Calculated properties

Crystal & System & Functional & Remark & Binding energy of the W 4f7/2 photoemission line (zero at the Fermi level, calibrated using one measured line) [eV] & W 4f7/2 binding energy shift relative to the substrate peak [eV] \\
\hline
uncovered (110) face of tungsten & surface W atom (bonded to H and 10 W, and to C and Ga of the adsorbate; 0.1 Å above the adsorbate-free surface's top heavy atom; one of 2 alike) beside intact adsorbed GaMe3, coverage 0.88 per nm² & RPBE ΔSCF on r²SCAN+rVV10 geometries & its lab check passed, but had no case like this; at best metastable, as a reacted form is lower & 31.32 & -0.08 \\